Relaxed structures from a DFT study of these cases:
- a layer of atomic H on the Ru(10-11) surface; 10.6 H atoms/nm²
- subsurface interstitial H under the Ru(10-11) surface
- inward diffusion of H at the Ru(10-11) surface
- outward diffusion of H at the Ru(10-11) surface
- the transition state for diffusion of H into the Ru(10-11) surface

They can include metastable forms, forms that only their symmetry keeps from distorting, and reference structures, such as a clean host or a free molecule. Many lattices were held, and may come from another functional. Learned potentials proposed many of the starting structures, and made any amorphous part.

A slab (7 H and 60 Ru atoms), relaxed in rev-vdW-DF2 with the first 20 atoms held:
67
Lattice="8.3445 0 0 -2.6488 7.9129 0 0 0 24.1" pbc="T T F"
Ru 7.756 1.501 5.5
Ru 5.557 3.083 5.5
Ru 3.358 4.666 5.5
Ru 1.16 6.248 5.5
Ru -1.039 7.831 5.5
Ru 4.023 0.952 5.843
Ru 1.825 2.535 5.843
Ru -0.374 4.117 5.843
Ru 5.772 5.7 5.843
Ru 3.573 7.283 5.843
Ru 5.997 1.376 7.556
Ru 3.798 2.958 7.556
Ru 1.6 4.541 7.556
Ru -0.599 6.123 7.556
Ru 5.547 7.706 7.556
Ru 2.264 0.827 7.899
Ru 0.066 2.41 7.899
Ru 6.212 3.992 7.899
Ru 4.013 5.575 7.899
Ru 1.814 7.158 7.899
Ru 4.238 1.25 9.62
Ru 2.041 2.835 9.62
Ru -0.159 4.417 9.621
Ru 5.987 6 9.621
Ru 3.789 7.583 9.621
Ru 0.505 0.702 9.957
Ru 6.652 2.284 9.96
Ru 4.452 3.868 9.96
Ru 2.254 5.449 9.957
Ru 0.055 7.031 9.963
Ru 2.475 1.121 11.665
Ru 0.277 2.703 11.667
Ru 6.423 4.285 11.662
Ru 4.224 5.869 11.668
Ru 2.026 7.45 11.665
Ru 7.097 0.58 12.024
Ru 4.894 2.161 12.014
Ru 2.695 3.747 12.023
Ru 0.498 5.327 12.021
Ru -1.702 6.912 12.02
Ru 6.853 2.562 13.744
Ru 4.653 4.147 13.744
Ru 0.255 7.31 13.743
Ru 0.709 0.987 13.753
Ru 2.46 5.732 13.752
Ru 5.319 0.434 14.061
Ru 3.123 2.017 14.062
Ru 0.923 3.604 14.078
Ru -1.282 5.175 14.063
Ru 4.873 6.767 14.078
Ru 7.311 0.909 15.768
Ru 5.132 2.493 15.75
Ru 2.94 4.055 15.767
Ru 0.714 5.666 15.765
Ru -1.448 7.225 15.765
Ru 3.578 0.33 16.053
Ru 1.385 1.898 16.087
Ru -0.856 3.503 16.066
Ru 5.343 5.05 16.067
Ru 3.108 6.661 16.086
H 5.482 0.587 16.602
H 3.215 2.215 16.604
H -1.134 5.379 16.613
H 0.404 0.543 16.973
H 0.609 3.18 17.048
H 2.134 5.301 16.972
H 4.57 6.336 17.047

A slab (7 H and 60 Ru atoms), relaxed in rev-vdW-DF2 with the first 20 atoms held:
67
Lattice="8.3445 0 0 -2.6488 7.9129 0 0 0 24.1" pbc="T T F"
Ru 7.756 1.501 5.5
Ru 5.557 3.083 5.5
Ru 3.358 4.666 5.5
Ru 1.16 6.248 5.5
Ru -1.039 7.831 5.5
Ru 4.023 0.952 5.843
Ru 1.825 2.535 5.843
Ru -0.374 4.117 5.843
Ru 5.772 5.7 5.843
Ru 3.573 7.283 5.843
Ru 5.997 1.376 7.556
Ru 3.798 2.958 7.556
Ru 1.6 4.541 7.556
Ru -0.599 6.123 7.556
Ru 5.547 7.706 7.556
Ru 2.264 0.827 7.899
Ru 0.066 2.41 7.899
Ru 6.212 3.992 7.899
Ru 4.013 5.575 7.899
Ru 1.814 7.158 7.899
Ru 4.239 1.251 9.621
Ru 2.039 2.833 9.622
Ru -0.16 4.416 9.622
Ru 5.987 6 9.62
Ru 3.789 7.582 9.617
Ru 0.506 0.703 9.961
Ru 6.651 2.285 9.962
Ru 4.452 3.867 9.959
Ru 2.253 5.447 9.958
Ru 0.055 7.032 9.958
Ru 2.476 1.121 11.667
Ru 0.277 2.703 11.673
Ru 6.423 4.286 11.667
Ru 4.224 5.867 11.657
Ru 2.024 7.451 11.657
Ru 7.095 0.582 12.012
Ru 4.897 2.162 12.021
Ru 2.693 3.741 12.022
Ru 0.494 5.325 12.021
Ru -1.703 6.913 12.02
Ru 2.464 5.742 13.733
Ru 0.703 0.984 13.752
Ru 6.855 2.561 13.753
Ru 4.661 4.152 13.752
Ru 0.259 7.32 13.752
Ru 5.318 0.437 14.052
Ru 3.114 2.024 14.09
Ru 0.924 3.603 14.099
Ru -1.267 5.178 14.091
Ru 4.873 6.766 14.051
Ru 7.322 0.897 15.78
Ru 5.11 2.486 15.763
Ru 2.928 4.085 15.767
Ru 0.746 5.654 15.768
Ru -1.464 7.219 15.762
Ru 3.584 0.305 16.043
Ru 5.297 5.08 16.043
Ru 3.107 6.637 16.035
Ru 1.387 1.91 16.108
Ru -0.829 3.504 16.108
H 5.424 0.641 16.566
H 5.029 6.929 16.567
H 1.972 0.372 17.063
H -0.25 1.971 17.081
H 2.326 3.049 17.1
H 5.871 3.57 17.063
H -0.048 4.758 17.1

A slab (7 H and 60 Ru atoms), relaxed in rev-vdW-DF2 with the first 20 atoms held:
67
Lattice="8.3445 0 0 -2.6488 7.9129 0 0 0 24.1" pbc="T T F"
Ru 7.756 1.501 5.5
Ru 5.557 3.083 5.5
Ru 3.358 4.666 5.5
Ru 1.16 6.248 5.5
Ru -1.039 7.831 5.5
Ru 4.023 0.952 5.843
Ru 1.825 2.535 5.843
Ru -0.374 4.117 5.843
Ru 5.772 5.7 5.843
Ru 3.573 7.283 5.843
Ru 5.997 1.376 7.556
Ru 3.798 2.958 7.556
Ru 1.6 4.541 7.556
Ru -0.599 6.123 7.556
Ru 5.547 7.706 7.556
Ru 2.264 0.827 7.899
Ru 0.066 2.41 7.899
Ru 6.212 3.992 7.899
Ru 4.013 5.575 7.899
Ru 1.814 7.158 7.899
Ru 4.238 1.251 9.622
Ru 2.039 2.833 9.625
Ru -0.159 4.416 9.623
Ru 5.987 5.999 9.621
Ru 3.789 7.583 9.621
Ru 0.506 0.703 9.96
Ru 6.652 2.284 9.959
Ru 4.451 3.867 9.959
Ru 2.254 5.45 9.958
Ru 0.055 7.032 9.962
Ru 2.475 1.123 11.668
Ru 0.278 2.703 11.669
Ru 6.423 4.285 11.662
Ru 4.224 5.869 11.663
Ru 2.025 7.451 11.666
Ru 7.097 0.581 12.021
Ru 4.896 2.16 12.014
Ru 2.696 3.748 12.023
Ru 0.497 5.331 12.018
Ru -1.7 6.914 12.016
Ru 4.66 4.148 13.74
Ru 2.458 5.738 13.75
Ru 0.71 0.985 13.772
Ru 6.854 2.568 13.759
Ru 0.256 7.313 13.755
Ru 5.315 0.438 14.057
Ru 3.12 2.017 14.07
Ru 0.927 3.601 14.092
Ru -1.276 5.176 14.055
Ru 4.872 6.768 14.053
Ru 7.309 0.898 15.779
Ru 5.118 2.498 15.769
Ru 2.936 4.069 15.772
Ru 0.736 5.642 15.774
Ru -1.472 7.203 15.777
Ru -0.845 3.498 16.049
Ru 5.322 5.046 16.044
Ru 3.581 0.32 16.068
Ru 1.377 1.913 16.075
Ru 3.117 6.646 16.065
H 5.467 0.638 16.563
H 3.278 2.333 16.554
H -1.091 5.369 16.575
H 4.997 6.946 16.563
H 2.141 5.282 16.992
H 1.926 0.337 17.063
H -0.256 2.001 17.058

A slab (7 H and 60 Ru atoms), relaxed in rev-vdW-DF2 with the first 20 atoms held:
67
Lattice="8.3445 0 0 -2.6488 7.9129 0 0 0 24.1" pbc="T T F"
Ru 7.756 1.501 5.5
Ru 5.557 3.083 5.5
Ru 3.358 4.666 5.5
Ru 1.16 6.248 5.5
Ru -1.039 7.831 5.5
Ru 4.023 0.952 5.843
Ru 1.825 2.535 5.843
Ru -0.374 4.117 5.843
Ru 5.772 5.7 5.843
Ru 3.573 7.283 5.843
Ru 5.997 1.376 7.556
Ru 3.798 2.958 7.556
Ru 1.6 4.541 7.556
Ru -0.599 6.123 7.556
Ru 5.547 7.706 7.556
Ru 2.264 0.827 7.899
Ru 0.066 2.41 7.899
Ru 6.212 3.992 7.899
Ru 4.013 5.575 7.899
Ru 1.814 7.158 7.899
Ru 4.237 1.251 9.62
Ru 2.039 2.833 9.622
Ru -0.16 4.415 9.624
Ru 5.988 6 9.62
Ru 3.79 7.581 9.62
Ru 0.506 0.703 9.959
Ru 6.65 2.283 9.96
Ru 4.451 3.868 9.959
Ru 2.254 5.45 9.96
Ru 0.055 7.031 9.962
Ru 2.474 1.12 11.671
Ru 0.278 2.703 11.67
Ru 6.425 4.285 11.662
Ru 4.223 5.869 11.668
Ru 2.023 7.45 11.661
Ru 7.093 0.579 12.02
Ru 4.897 2.158 12.012
Ru 2.695 3.743 12.02
Ru 0.499 5.331 12.02
Ru -1.705 6.912 12.015
Ru 4.658 4.145 13.741
Ru 2.479 5.712 13.74
Ru 0.229 7.32 13.745
Ru 0.709 0.986 13.78
Ru 6.856 2.57 13.758
Ru 5.33 0.461 14.036
Ru 3.118 2.024 14.091
Ru 0.929 3.602 14.093
Ru -1.281 5.181 14.064
Ru 4.884 6.766 14.063
H 1.705 7.005 15.083
Ru 7.305 0.9 15.776
Ru 5.112 2.493 15.756
Ru 2.938 4.042 15.769
Ru 0.713 5.593 15.812
Ru -1.482 7.213 15.795
Ru 5.326 5.034 16.049
Ru 3.565 0.399 16.099
Ru 1.378 1.934 16.06
Ru -0.852 3.489 16.052
Ru 3.173 6.644 16.122
H 5.418 0.599 16.642
H -1.078 5.365 16.6
H 4.991 6.848 16.654
H 2.153 5.286 16.998
H 1.952 0.41 17.075
H -0.256 1.995 17.057

A slab (7 H and 60 Ru atoms), relaxed in rev-vdW-DF2 with the first 20 atoms held:
67
Lattice="8.3445 0 0 -2.6488 7.9129 0 0 0 24.1" pbc="T T F"
Ru 7.756 1.501 5.5
Ru 5.557 3.083 5.5
Ru 3.358 4.666 5.5
Ru 1.16 6.248 5.5
Ru -1.039 7.831 5.5
Ru 4.023 0.952 5.843
Ru 1.825 2.535 5.843
Ru -0.374 4.117 5.843
Ru 5.772 5.7 5.843
Ru 3.573 7.283 5.843
Ru 5.997 1.376 7.556
Ru 3.798 2.958 7.556
Ru 1.6 4.541 7.556
Ru -0.599 6.123 7.556
Ru 5.547 7.706 7.556
Ru 2.264 0.827 7.899
Ru 0.066 2.41 7.899
Ru 6.212 3.992 7.899
Ru 4.013 5.575 7.899
Ru 1.814 7.158 7.899
Ru 4.237 1.25 9.619
Ru 2.039 2.831 9.625
Ru -0.16 4.416 9.624
Ru 5.987 5.998 9.621
Ru 3.786 7.579 9.619
Ru 0.505 0.703 9.962
Ru 6.652 2.283 9.962
Ru 4.453 3.867 9.96
Ru 2.254 5.449 9.96
Ru 0.054 7.031 9.962
Ru 2.472 1.121 11.672
Ru 0.285 2.71 11.67
Ru 6.424 4.283 11.666
Ru 4.227 5.866 11.662
Ru 2.021 7.452 11.664
Ru 7.095 0.582 11.992
Ru 4.889 2.162 12.007
Ru 2.695 3.747 12.026
Ru 0.5 5.332 12.022
Ru -1.697 6.907 12.013
Ru 4.658 4.136 13.746
Ru 0.753 0.991 13.781
Ru 6.843 2.611 13.763
Ru 2.457 5.731 13.763
Ru 0.246 7.311 13.764
H 7.169 0.677 13.946
Ru 5.273 0.432 14.063
Ru 3.13 2.017 14.102
Ru 0.926 3.607 14.091
Ru -1.278 5.185 14.071
Ru 4.885 6.724 14.072
Ru 7.305 0.903 15.829
Ru 5.105 2.502 15.773
Ru 2.93 4.054 15.763
Ru 0.733 5.634 15.782
Ru -1.461 7.207 15.804
Ru 3.588 0.331 16.062
Ru 1.396 1.929 16.078
Ru -0.846 3.508 16.069
Ru 5.314 5.043 16.058
Ru 3.111 6.642 16.084
H 5.458 0.646 16.594
H -1.113 5.381 16.598
H 4.991 6.962 16.583
H 2.151 5.279 16.994
H 1.955 0.401 17.072
H -0.246 1.997 17.075

A slab (7 H and 60 Ru atoms), relaxed in rev-vdW-DF2 with the first 20 atoms held:
67
Lattice="8.3445 0 0 -2.6488 7.9129 0 0 0 24.1" pbc="T T F"
Ru 7.756 1.501 5.5
Ru 5.557 3.083 5.5
Ru 3.358 4.666 5.5
Ru 1.16 6.248 5.5
Ru -1.039 7.831 5.5
Ru 4.023 0.952 5.843
Ru 1.825 2.535 5.843
Ru -0.374 4.117 5.843
Ru 5.772 5.7 5.843
Ru 3.573 7.283 5.843
Ru 5.997 1.376 7.556
Ru 3.798 2.958 7.556
Ru 1.6 4.541 7.556
Ru -0.599 6.123 7.556
Ru 5.547 7.706 7.556
Ru 2.264 0.827 7.899
Ru 0.066 2.41 7.899
Ru 6.212 3.992 7.899
Ru 4.013 5.575 7.899
Ru 1.814 7.158 7.899
Ru 4.236 1.251 9.62
Ru 2.038 2.832 9.626
Ru -0.16 4.414 9.624
Ru 5.989 6 9.621
Ru 3.788 7.581 9.621
Ru 0.505 0.702 9.959
Ru 6.65 2.283 9.961
Ru 4.451 3.869 9.957
Ru 2.253 5.45 9.961
Ru 0.056 7.03 9.959
Ru 2.471 1.122 11.668
Ru 0.279 2.704 11.672
Ru 6.423 4.282 11.663
Ru 4.22 5.864 11.653
Ru 2.021 7.447 11.657
Ru 7.094 0.577 12.027
Ru 4.9 2.158 12.008
Ru 2.692 3.753 12.029
Ru 0.504 5.331 12.025
Ru -1.708 6.916 12.013
Ru 4.654 4.132 13.741
Ru 0.714 0.993 13.787
Ru 6.853 2.574 13.772
Ru 2.465 5.742 13.776
Ru 0.238 7.313 13.762
Ru 5.256 0.481 14.013
Ru 4.939 6.719 14.021
Ru 3.12 2.018 14.101
Ru 0.929 3.611 14.089
Ru -1.28 5.174 14.065
H 3.836 7.6 15.056
Ru 7.347 0.983 15.828
Ru 5.11 2.488 15.765
Ru 2.918 4.051 15.768
Ru 0.715 5.632 15.775
Ru -1.463 7.218 15.777
Ru 3.584 0.332 16.058
Ru 1.403 1.926 16.07
Ru -0.854 3.528 16.062
Ru 5.329 5.038 16.063
Ru 3.055 6.61 16.218
H -1.162 5.417 16.615
H 5.347 0.637 16.698
H 2.098 5.245 17.042
H 1.961 0.403 17.065
H -0.21 2.051 17.096
H 4.619 6.362 17.07

A slab (7 H and 60 Ru atoms), relaxed in rev-vdW-DF2 with the first 20 atoms held:
67
Lattice="8.3445 0 0 -2.6488 7.9129 0 0 0 24.1" pbc="T T F"
Ru 7.756 1.501 5.5
Ru 5.557 3.083 5.5
Ru 3.358 4.666 5.5
Ru 1.16 6.248 5.5
Ru -1.039 7.831 5.5
Ru 4.023 0.952 5.843
Ru 1.825 2.535 5.843
Ru -0.374 4.117 5.843
Ru 5.772 5.7 5.843
Ru 3.573 7.283 5.843
Ru 5.997 1.376 7.556
Ru 3.798 2.958 7.556
Ru 1.6 4.541 7.556
Ru -0.599 6.123 7.556
Ru 5.547 7.706 7.556
Ru 2.264 0.827 7.899
Ru 0.066 2.41 7.899
Ru 6.212 3.992 7.899
Ru 4.013 5.575 7.899
Ru 1.814 7.158 7.899
Ru 4.24 1.251 9.617
Ru 2.039 2.833 9.623
Ru -0.16 4.417 9.619
Ru 5.987 5.997 9.622
Ru 3.787 7.581 9.621
Ru 0.504 0.701 9.959
Ru 6.652 2.284 9.96
Ru 4.45 3.867 9.959
Ru 2.254 5.448 9.959
Ru 0.054 7.032 9.962
Ru 2.477 1.117 11.673
Ru 0.272 2.706 11.676
Ru 6.424 4.284 11.664
Ru 4.226 5.871 11.667
Ru 2.023 7.451 11.667
Ru 7.09 0.58 12.016
Ru 4.894 2.158 12.013
Ru 2.693 3.745 12.02
Ru 0.498 5.329 12.019
Ru -1.702 6.907 12.013
Ru 0.723 1.005 13.692
Ru 4.656 4.154 13.734
Ru 6.853 2.565 13.772
Ru 2.468 5.737 13.751
Ru 0.251 7.312 13.769
Ru 5.312 0.437 14.056
Ru 3.126 2.017 14.086
Ru 0.923 3.609 14.084
Ru -1.277 5.177 14.064
Ru 4.879 6.773 14.074
H 0.496 0.688 15.448
Ru 5.094 2.504 15.75
Ru 2.931 4.055 15.759
Ru 0.748 5.622 15.772
Ru 7.186 0.906 15.862
Ru -1.425 7.101 15.869
Ru 3.594 0.329 16.061
Ru 1.441 2.001 16.121
Ru -0.853 3.509 16.065
Ru 5.305 5.026 16.051
Ru 3.106 6.634 16.077
H 5.449 0.687 16.643
H 4.977 6.918 16.603
H -1.05 5.396 16.652
H 2.167 5.28 16.999
H 2.007 0.403 17.076
H -0.254 2.038 17.072

A slab (7 H and 60 Ru atoms), relaxed in rev-vdW-DF2 with the first 20 atoms held:
67
Lattice="8.3445 0 0 -2.6488 7.9129 0 0 0 24.1" pbc="T T F"
Ru 7.756 1.501 5.5
Ru 5.557 3.083 5.5
Ru 3.358 4.666 5.5
Ru 1.16 6.248 5.5
Ru -1.039 7.831 5.5
Ru 4.023 0.952 5.843
Ru 1.825 2.535 5.843
Ru -0.374 4.117 5.843
Ru 5.772 5.7 5.843
Ru 3.573 7.283 5.843
Ru 5.997 1.376 7.556
Ru 3.798 2.958 7.556
Ru 1.6 4.541 7.556
Ru -0.599 6.123 7.556
Ru 5.547 7.706 7.556
Ru 2.264 0.827 7.899
Ru 0.066 2.41 7.899
Ru 6.212 3.992 7.899
Ru 4.013 5.575 7.899
Ru 1.814 7.158 7.899
Ru 4.237 1.249 9.623
Ru 2.039 2.828 9.624
Ru -0.164 4.415 9.623
Ru 5.986 5.998 9.625
Ru 3.793 7.587 9.619
Ru 2.252 5.447 9.927
Ru 0.507 0.703 9.966
Ru 6.651 2.284 9.964
Ru 4.457 3.861 9.958
Ru 0.048 7.034 9.96
Ru 2.474 1.115 11.674
Ru 0.274 2.696 11.68
Ru 6.419 4.283 11.668
Ru 4.264 5.873 11.668
Ru 2.017 7.49 11.669
H 2.359 5.595 11.858
Ru 7.098 0.583 12.027
Ru 4.896 2.162 12.02
Ru 2.701 3.705 12.034
Ru 0.46 5.323 12.031
Ru -1.698 6.913 12.025
Ru 0.712 0.982 13.789
Ru 6.85 2.568 13.773
Ru 4.661 4.14 13.759
Ru 2.46 5.733 13.809
Ru 0.249 7.313 13.778
Ru 5.314 0.439 14.069
Ru 3.123 2.014 14.105
Ru 0.92 3.595 14.108
Ru -1.278 5.176 14.073
Ru 4.879 6.765 14.076
Ru 7.304 0.895 15.792
Ru 5.108 2.487 15.771
Ru 2.93 4.051 15.776
Ru 0.732 5.631 15.792
Ru -1.473 7.205 15.798
Ru 3.583 0.327 16.07
Ru 1.384 1.921 16.071
Ru -0.847 3.493 16.065
Ru 5.315 5.035 16.065
Ru 3.117 6.647 16.09
H 5.448 0.651 16.593
H -1.107 5.368 16.596
H 4.998 6.947 16.582
H 2.151 5.28 17.004
H 1.963 0.391 17.071
H -0.25 1.991 17.066

A slab (7 H and 60 Ru atoms), relaxed in rev-vdW-DF2 with the first 20 atoms held:
67
Lattice="8.3445 0 0 -2.6488 7.9129 0 0 0 24.1" pbc="T T F"
Ru 7.756 1.501 5.5
Ru 5.557 3.083 5.5
Ru 3.358 4.666 5.5
Ru 1.16 6.248 5.5
Ru -1.039 7.831 5.5
Ru 4.023 0.952 5.843
Ru 1.825 2.535 5.843
Ru -0.374 4.117 5.843
Ru 5.772 5.7 5.843
Ru 3.573 7.283 5.843
Ru 5.997 1.376 7.556
Ru 3.798 2.958 7.556
Ru 1.6 4.541 7.556
Ru -0.599 6.123 7.556
Ru 5.547 7.706 7.556
Ru 2.264 0.827 7.899
Ru 0.066 2.41 7.899
Ru 6.212 3.992 7.899
Ru 4.013 5.575 7.899
Ru 1.814 7.158 7.899
Ru 4.237 1.249 9.624
Ru 2.039 2.832 9.626
Ru -0.16 4.416 9.625
Ru 5.986 5.997 9.626
Ru 3.789 7.582 9.615
Ru 0.504 0.704 9.964
Ru 6.652 2.283 9.963
Ru 4.453 3.86 9.957
Ru 2.253 5.447 9.957
Ru 0.048 7.03 9.959
Ru 4.242 5.84 11.647
Ru 1.992 7.458 11.649
Ru 2.476 1.122 11.673
Ru 0.283 2.709 11.676
Ru 6.425 4.286 11.668
Ru 7.118 0.609 12.011
Ru 4.892 2.166 12.015
Ru 2.694 3.739 12.028
Ru 0.493 5.327 12.024
Ru -1.695 6.911 12.022
H 3.454 7.121 12.853
Ru 0.717 0.988 13.789
Ru 6.852 2.576 13.774
Ru 4.66 4.138 13.754
Ru 2.442 5.708 13.786
Ru 0.248 7.312 13.772
Ru 5.3 0.463 14.091
Ru 3.125 2.014 14.101
Ru 0.922 3.6 14.098
Ru -1.279 5.18 14.07
Ru 4.907 6.76 14.098
Ru 7.305 0.9 15.801
Ru 5.109 2.496 15.776
Ru 2.93 4.053 15.772
Ru 0.732 5.633 15.787
Ru -1.465 7.213 15.805
Ru 3.582 0.334 16.065
Ru 1.387 1.927 16.073
Ru -0.846 3.499 16.065
Ru 5.32 5.04 16.062
Ru 3.113 6.646 16.097
H 5.45 0.644 16.598
H -1.114 5.386 16.6
H 4.989 6.943 16.587
H 2.151 5.279 17.003
H 1.962 0.398 17.079
H -0.242 2.003 17.069

A slab (7 H and 60 Ru atoms), relaxed in rev-vdW-DF2 with the first 20 atoms held:
67
Lattice="8.3445 0 0 -2.6488 7.9129 0 0 0 24.1" pbc="T T F"
Ru 7.756 1.501 5.5
Ru 5.557 3.083 5.5
Ru 3.358 4.666 5.5
Ru 1.16 6.248 5.5
Ru -1.039 7.831 5.5
Ru 4.023 0.952 5.843
Ru 1.825 2.535 5.843
Ru -0.374 4.117 5.843
Ru 5.772 5.7 5.843
Ru 3.573 7.283 5.843
Ru 5.997 1.376 7.556
Ru 3.798 2.958 7.556
Ru 1.6 4.541 7.556
Ru -0.599 6.123 7.556
Ru 5.547 7.706 7.556
Ru 2.264 0.827 7.899
Ru 0.066 2.41 7.899
Ru 6.212 3.992 7.899
Ru 4.013 5.575 7.899
Ru 1.814 7.158 7.899
Ru 4.238 1.247 9.623
Ru 2.04 2.833 9.63
Ru -0.162 4.414 9.627
Ru 5.995 5.996 9.622
Ru 3.784 7.588 9.621
Ru 0.508 0.707 9.969
Ru 6.65 2.282 9.964
Ru 4.454 3.855 9.951
Ru 2.242 5.448 9.951
Ru 0.054 7.03 9.966
Ru 4.235 5.882 11.569
Ru 2.474 1.124 11.679
Ru 0.28 2.704 11.682
Ru 6.418 4.282 11.673
Ru 2.024 7.443 11.678
Ru 7.098 0.586 12.031
Ru 4.897 2.142 12.011
Ru 2.694 3.747 12.033
Ru 0.483 5.327 12.019
Ru -1.697 6.916 12.026
H 4.024 5.592 13.263
Ru 0.717 0.996 13.792
Ru 6.853 2.57 13.775
Ru 4.691 4.058 13.783
Ru 2.365 5.742 13.8
Ru 0.256 7.314 13.77
Ru 5.315 0.446 14.073
Ru 3.118 2.003 14.109
Ru 0.913 3.596 14.107
Ru -1.271 5.184 14.082
Ru 4.919 6.827 14.124
Ru 7.304 0.905 15.813
Ru 5.109 2.489 15.788
Ru 2.929 4.058 15.775
Ru 0.731 5.635 15.809
Ru -1.464 7.213 15.819
Ru 3.587 0.33 16.074
Ru 1.386 1.928 16.079
Ru -0.847 3.501 16.075
Ru 5.322 5.039 16.076
Ru 3.112 6.654 16.103
H 5.449 0.622 16.619
H -1.126 5.377 16.616
H 4.992 6.932 16.602
H 2.159 5.276 17.013
H 1.979 0.409 17.087
H -0.243 2.012 17.085

A slab (7 H and 60 Ru atoms), relaxed in rev-vdW-DF2 with the first 20 atoms held:
67
Lattice="8.3445 0 0 -2.6488 7.9129 0 0 0 24.1" pbc="T T F"
Ru 7.756 1.501 5.5
Ru 5.557 3.083 5.5
Ru 3.358 4.666 5.5
Ru 1.16 6.248 5.5
Ru -1.039 7.831 5.5
Ru 4.023 0.952 5.843
Ru 1.825 2.535 5.843
Ru -0.374 4.117 5.843
Ru 5.772 5.7 5.843
Ru 3.573 7.283 5.843
Ru 5.997 1.376 7.556
Ru 3.798 2.958 7.556
Ru 1.6 4.541 7.556
Ru -0.599 6.123 7.556
Ru 5.547 7.706 7.556
Ru 2.264 0.827 7.899
Ru 0.066 2.41 7.899
Ru 6.212 3.992 7.899
Ru 4.013 5.575 7.899
Ru 1.814 7.158 7.899
Ru 4.235 1.252 9.623
Ru 2.039 2.827 9.623
Ru -0.164 4.414 9.622
Ru 5.989 5.996 9.625
Ru 3.789 7.581 9.624
Ru 0.508 0.692 9.956
Ru 6.642 2.283 9.955
Ru 4.451 3.87 9.957
Ru 2.256 5.452 9.967
Ru 0.058 7.031 9.959
Ru 0.236 2.642 11.637
Ru 2.477 1.117 11.674
Ru 6.42 4.285 11.669
Ru 4.234 5.878 11.672
Ru 2.032 7.465 11.673
Ru 7.091 0.571 12.033
Ru 4.9 2.157 12.025
Ru 2.786 3.741 12.008
Ru 0.469 5.415 12.006
Ru -1.705 6.914 12.032
H 1.114 3.868 12.508
Ru 0.708 0.983 13.802
Ru 6.853 2.564 13.783
Ru 4.677 4.15 13.763
Ru 2.464 5.737 13.775
Ru 0.254 7.33 13.783
Ru 5.316 0.435 14.064
Ru 3.12 2.026 14.108
Ru -1.266 5.178 14.077
Ru 4.876 6.767 14.07
Ru 0.919 3.599 14.226
Ru 7.304 0.896 15.793
Ru 5.112 2.495 15.771
Ru 2.947 4.059 15.8
Ru 0.735 5.648 15.821
Ru -1.467 7.211 15.801
Ru 3.589 0.338 16.072
Ru 1.394 1.911 16.093
Ru -0.857 3.497 16.091
Ru 5.32 5.045 16.067
Ru 3.117 6.65 16.088
H 5.443 0.638 16.597
H -1.088 5.379 16.61
H 4.986 6.932 16.59
H 2.154 5.28 17.017
H 1.973 0.348 17.089
H -0.25 1.992 17.074

A slab (7 H and 60 Ru atoms), relaxed in rev-vdW-DF2 with the first 20 atoms held:
67
Lattice="8.3445 0 0 -2.6488 7.9129 0 0 0 24.1" pbc="T T F"
Ru 7.756 1.501 5.5
Ru 5.557 3.083 5.5
Ru 3.358 4.666 5.5
Ru 1.16 6.248 5.5
Ru -1.039 7.831 5.5
Ru 4.023 0.952 5.843
Ru 1.825 2.535 5.843
Ru -0.374 4.117 5.843
Ru 5.772 5.7 5.843
Ru 3.573 7.283 5.843
Ru 5.997 1.376 7.556
Ru 3.798 2.958 7.556
Ru 1.6 4.541 7.556
Ru -0.599 6.123 7.556
Ru 5.547 7.706 7.556
Ru 2.264 0.827 7.899
Ru 0.066 2.41 7.899
Ru 6.212 3.992 7.899
Ru 4.013 5.575 7.899
Ru 1.814 7.158 7.899
Ru 4.238 1.249 9.624
Ru 2.039 2.833 9.616
Ru -0.16 4.415 9.627
Ru 5.988 5.999 9.623
Ru 3.789 7.582 9.623
Ru 0.505 0.7 9.956
Ru 6.645 2.283 9.956
Ru 4.452 3.868 9.963
Ru 2.256 5.451 9.961
Ru 0.057 7.025 9.958
Ru 2.491 1.092 11.647
Ru 0.245 2.708 11.649
Ru 6.427 4.284 11.67
Ru 4.228 5.873 11.671
Ru 2.025 7.451 11.67
Ru 7.089 0.577 12.032
Ru 4.903 2.159 12.019
Ru 2.717 3.775 12.011
Ru 0.496 5.334 12.028
Ru -1.704 6.903 12.021
H 1.705 2.383 12.86
Ru 0.693 0.958 13.794
Ru 6.848 2.569 13.777
Ru 4.666 4.15 13.758
Ru 2.462 5.743 13.765
Ru 0.258 7.309 13.762
Ru 5.315 0.436 14.067
Ru 3.148 2.008 14.102
Ru 0.911 3.629 14.132
Ru -1.276 5.175 14.074
Ru 4.871 6.761 14.067
Ru 7.316 0.89 15.795
Ru 5.12 2.496 15.79
Ru 2.937 4.065 15.8
Ru 0.724 5.655 15.798
Ru -1.455 7.226 15.785
Ru 3.557 0.324 16.069
Ru 1.382 1.892 16.086
Ru -0.844 3.497 16.073
Ru 5.328 5.055 16.069
Ru 3.114 6.648 16.084
H 5.459 0.626 16.591
H 3.234 2.28 16.605
H -1.061 5.37 16.611
H 4.994 6.957 16.582
H 2.138 5.292 17.011
H -0.252 1.97 17.076
